## NbVAu10 (space group C2/m)
HSE06 results
remark: not the ground state; doubtful: the cells may be in different spin or electronic states, so their differences needn't come from the stated change
energy of mixing from NbAu5 and VAu5 in the Cmmm structure: -14.79 meV/atom